Computed values

[scalar-relativistic r2SCAN] pair of neutral Cs and La atoms in vacuum, μ < 0 if La is δ−, lowest-energy electronic solution found: dipole moment with the atoms 0.35 Å apart = -1.04 D, dipole moment with the atoms 0.4 Å apart = -0.57 D, dipole moment with the atoms 0.45 Å apart = -0.81 D, dipole moment with the atoms 0.5 Å apart = 0.82 D, dipole moment with the atoms 0.6 Å apart = 0.24 D, dipole moment with the atoms 0.7 Å apart = -0.36 D
[optB88-vdW//rev-vdW-DF2] PH3 adsorbed on Ni/Si-terminated NiSi(111) (remark: the same calculation in rev-vdW-DF2 missed its lab check on binding energies): harmonic free energy of adsorption at 10 Pa and 200 °C = 0.41 eV, harmonic free energy of adsorption at 10 Pa and 300 °C = 0.64 eV, harmonic free energy of adsorption at 10 Pa and 400 °C = 0.87 eV
[r2SCAN+rVV10] isolated Cu adatom on free-standing graphene containing a Stone-Wales defect, relaxed adsorption geometry (remark: this method missed its lab check): normal distance to the central plane of the 2D layer = 2.14 Å
[HSE06 on r2SCAN geometries] a-In–Ga–Zn–O with cation ratio In:Ga:Zn = 10:1:1, O atom (bonded to 3 In at 2.05 to 2.15 Å), defect-free, melt-quenched sample 1 (remark: such values missed their lab check; a learned potential made the glass): nuclear quadrupole coupling constant C_Q of ¹⁷O = 3.73 MHz
[PBE0-D3(BJ)//ωB97X-D3(BJ)] gaseous TiHF3, name: trifluorohydridotitanium (remark: not checked against measurements): IP_vert = 12.29 eV, adiabatic ionization energy (AIE) including structural rearrangement of the cation = 9.41 eV, electron affinity at the fixed neutral geometry = 0.84 eV, electron affinity (adiabatic) = 1.55 eV, first VDE of the corresponding monoanion = 2.25 eV
[DFT-r2SCAN] 4H-SiC (P6_3mc, hexagonal), substitutional Ca impurity at the Si site (CaSi), 4H polytype, quasicubic silicon site, -2 charge state: Ca–C distance to the 3 nearest C neighbors = 2.23 Å, spring constant along the Ca–C axis for each of the 3 nearest C atoms = 9.6 eV/Å², 4th shortest Ca–C interatomic distance = 2.27 Å, k_stretch(Ca–C) for the 4th nearest C = 8.4 eV/Å²
[DFT-HSE06] Si dangling bond backed by two C and one N near the nitrided SiO2/4H-SiC(11-20) interface, 0.6 Å into the 4H-SiC from interface 2, total charge -1, reaction: Si-H + H in a bond of the channel → bare Si + H2 (remark: one path at one site in one model; the bonds that change differ from those named; this method missed its lab check): energy barrier from the initial state to the transition state = 1.56 eV, reverse activation energy = 0.52 eV, energy change of the reaction (products minus reactants) = 1.05 eV
[DFT-r2SCAN] N2 interstitial in amorphous Ga-Zn oxide with a cation ratio of Ga:Zn = 5:1, charge: 0, species: N2 molecule, metal–N bonds: none (remark: a learned potential made the glass): nitrogen–nitrogen bond length = 1.093 Å, highest defect-mode frequency in the harmonic, fixed-host approximation = 2398 cm^-1, mean atoms-in-molecules (AIM) charge of that nitrogen = -0.03 e